With DFT (PBEsol), we obtain for a neutral interstitial O atom (O_i) in Pd1 Zn7 in Fm-3m (Pd-rich limit, 32-atom supercell) a ΔEf of -1.05 eV.

With hybrid DFT (HSE06), we obtain for a neutral H interstitial in MoGaO4 in I41md (36-atom cell, from the pure elements) (remark: doubtful: it includes the strain energy of another functional's geometry) a ΔEf of -0.28 eV.

With SevenNet-0 (machine-learned potential), we obtain for a neutral Ga-on-Ag antisite (site 1 of 3) in La2Ag4ZnGa3 in P-4m2 (30-atom cell, from the pure elements) a ΔEf of -0.44 eV.

With DFT-LDA, we obtain for the neutral Se self-interstitial (Se_i) in Cd5 Pb1 S3 Se3 in Cm (36-atom host supercell, chemical potentials taken from the elemental phases) (remark: doubtful: it includes the strain energy of another functional's geometry) a ΔEf of 0.77 eV.

With hybrid DFT (HSE06), we obtain for a neutral Mn-on-Fe antisite (site 2 of 5) in MnFe8Pt2Pd in Pm (24-atom cell, from the pure elements) (remark: not the ground state; doubtful: it includes the strain energy of another functional's geometry) a ΔEf of 0.25 eV.

With DFT (r2SCAN), we obtain for a neutral Rh-on-Ga antisite (Rh_Ga) (next to 3 Pd, 2 Rh and 6 Ti) in Ga2 Pd1 Rh1 Ti2 in P-6m2 (36-atom host supercell, chemical potentials taken from the elemental phases) a ΔEf of 0.30 eV.

With DFT (PBEsol), we obtain for a neutral interstitial O atom (O_i) in N4 Ta3 V1 in P-6m2 (32-atom host supercell, chemical potentials taken from the elemental phases) a ΔEf of 4.68 eV.

With hybrid DFT (HSE06), we obtain for the neutral In self-interstitial (In_i) in Al1 In1 La14 in P4/mmm (32-atom host supercell, chemical potentials taken from the elemental phases) (remark: doubtful: it includes the strain energy of another functional's geometry) a ΔEf of -0.13 eV.

With hybrid DFT (HSE06), we obtain for a neutral H interstitial in CoPdGe4 in R-3m (24-atom cell, from the pure elements) (remark: doubtful: it includes the strain energy of another functional's geometry) a ΔEf of 0.91 eV.

With hybrid DFT (HSE06), we obtain for a neutral vacancy on the Sc sublattice (V_Sc) in Co1 P1 Sc1 in Pnma (24-atom host supercell, chemical potentials taken from the elemental phases) (remark: doubtful: it includes the strain energy of another functional's geometry) a ΔEf of 3.74 eV.

With r²SCAN+D4+SOC, we obtain for a neutral Se-on-S antisite (Se_S) in Hg4 S1 Se3 in Pmm2 (32-atom host supercell, chemical potentials taken from the elemental phases) (remark: doubtful: it includes the strain energy of another functional's geometry) a ΔEf of -0.03 eV.

Calculations on a neutral vacancy on the Pt sublattice (V_Pt) (6-fold site) in Ba3 Pt7 Sn2 in C2/m (36-atom host supercell, chemical potentials taken from the elemental phases) with hybrid DFT (HSE06) (remark: doubtful: it includes the strain energy of another functional's geometry) yield a ΔEf of 2.26 eV.

Calculations on a neutral vacancy on the Al sublattice (V_Al) in Al2 Ga1 Y8 in P-1 (33-atom host supercell, chemical potentials taken from the elemental phases) with BEEF-vdW (remark: doubtful: it includes the strain energy of another functional's geometry) yield a ΔEf of 1.92 eV.

With hybrid DFT (HSE06), we obtain for a neutral vacancy on the S sublattice (V_S) (3-fold site) in Au1 S2 Sb1 in P-1 (32-atom host supercell, chemical potentials taken from the elemental phases) (remark: doubtful: it includes the strain energy of another functional's geometry) a ΔEf of 1.61 eV.

Calculations on a neutral vacancy on the Pt sublattice (V_Pt) (site 3 of 5) in Mn1 Pd1 Pt14 in P4/mmm (32-atom host supercell, chemical potentials taken from the elemental phases) with DFT (PBEsol) yield a ΔEf of 1.35 eV.

With hybrid DFT (HSE06), we obtain for a neutral vacancy on the Rb sublattice (V_Rb) (next to 6 S) in Fe2 Rb4 S5 in P-1 (44-atom host supercell, chemical potentials taken from the elemental phases) (remark: not the ground state; doubtful: it includes the strain energy of another functional's geometry) a ΔEf of 2.69 eV.